At the DFT (PBEsol) level, tetragonal Pb3SnTi2O9 [P4mm, no. 99] (remark: doubtful: it relaxed to a cell whose proportions differ from the given one's by over 8%) shows a direction-averaged hole mass mh (harmonic mean) of 0.568 m_0.

According to HISS, rhombohedral Na2MnSnCl6 [R3, no. 146] has a direction-averaged hole mass mh (harmonic mean) of 0.932 m_0, a VRH shear modulus G of 11.02 GPa, a Hill Young's modulus EH of 29.40 GPa, a C11 of 43.91 GPa, a C12 of 22.44 GPa and a C13 of 23.17 GPa.

According to DFT (r2SCAN), Sr3CaS4 [Pm-3m] has a direction-averaged hole mass mh (harmonic mean) of 0.553 m_0 and a largest normal-mode wavenumber at the simulation cell's Brillouin-zone center of 235.7 cm^-1.

According to DFT (r2SCAN), tetragonal CdZnSi2As4 [I-4, no. 82] has a direction-averaged hole mass mh (harmonic mean) of 0.202 m_0.

At the DFT (r2SCAN) level, KGaSiSeS3 [P1] (remark: doubtful) shows a direction-averaged hole mass mh (harmonic mean) of 2.253 m_0.

According to DFT-LDA, monoclinic GaAlInB2N5 [Cm, no. 8] has a direction-averaged hole mass mh (harmonic mean) of 0.966 m_0.

According to DFT (PBEsol), tetragonal ordered Li3Sb0.5As0.5 [P4/mmm, no. 123] (1/1 SL) has a direction-averaged hole mass mh (harmonic mean) of 0.303 m_0, a VRH shear modulus G of 30.32 GPa, a Hill Young's modulus EH of 71.50 GPa, a polycrystalline Poisson's ratio ν (Hill average) of 0.179, a polycrystalline P-wave velocity of 4.973 km/s and a shear sound speed (polycrystalline) of 3.110 km/s.

According to SCAN+rVV10, monoclinic gallium antimonate [C2/m, no. 12] (remark: doubtful) has a direction-averaged hole mass mh (harmonic mean) of 6.037 m_0.

According to DFT (PBEsol), LiAlS2 [P-4m2] (remark: doubtful) has a direction-averaged hole mass mh (harmonic mean) of 1.163 m_0.

According to r2SCAN+rVV10, monoclinic K2SCl6 [C2/m, no. 12] (remark: doubtful) has a direction-averaged hole mass mh (harmonic mean) of 1.927 m_0.

According to r2SCAN+rVV10, monoclinic CuAgB2O4 [C2, no. 5] has a direction-averaged hole mass mh (harmonic mean) of 2.586 m_0 and a mixing enthalpy with respect to C2/c AgBO2 and C2/c CuBO2 of 26.60 meV per atom.

According to OFR2, rhombohedral LuAuTe2 [R-3m, no. 166] has a direction-averaged hole mass mh (harmonic mean) of 0.290 m_0.